crystal & space group & case & functional & remark & result \\
\hline
CoCuAl6 & P-6m2 & - & PET-OMat-S (machine-learned potential) & - & lowest optical phonon at the zone centre (negative if imaginary) -91.52 cm⁻¹ \\
Fe$_4$PtPd$_3$ intermetallic & P4/mmm, tetragonal & - & PET-OMat-S (machine-learned potential) & - & shear modulus (Hill average) 78.40 GPa; Young's modulus (Hill average) 200.4 GPa; elastic constant C11 280.9 GPa; elastic constant C12 36.09 GPa; elastic constant C13 121.0 GPa; elastic constant C33 246.8 GPa \\
CdPb$_5$O$_6$ (cadmium lead oxide) & - & two-dimensional crystal, keeping the CdSn$_5$O$_6$ lattice & r²SCAN & doubtful & electron affinity 2.43 eV \\
Ru3AlCo3 & R3m & -3.6% uniaxial strain along [0001] & PBEsol & not the ground state & lattice constant a 2.657 Å; lattice constant c 41.41 Å; density 9.979 g/cm³; mean distance to the nearest neighbour 2.469 Å; shortest distance from Al to its first shell of neighbours 2.555 Å; longest distance from Al to its first shell of neighbours 2.657 Å \\
ZrRhAl intermetallic & P$\bar{6}$2m, hexagonal & - & PBEsol & - & energy of formation -0.86 eV/atom \\
ScAg$_2$O$_4$ (scandium silver oxide) & I4$_1$/a, tetragonal & biaxially strained by +2% in the (001) plane & r²SCAN & - & volume 11.8 Å³/atom \\
Co$_2$Ru$_4$Ni$_6$Cu$_3$ intermetallic & C2/m, monoclinic & uniaxial strain ∥ [010]: -2.25%, transverse dimensions constant & N12 & - & density of states within about 0.4 eV of the Fermi level 1.227 states/eV per atom; spin polarisation near the Fermi level -5.21 %; largest spin moment on one atom 0.494 μB \\
Nb$_8$Ta intermetallic & I4/mmm, tetragonal & keeping the V$_8$Ta lattice & r²SCAN & - & mean distance to the nearest neighbour 2.613 Å; mean distance from the Nb site to its 14 nearest neighbours 2.796 Å \\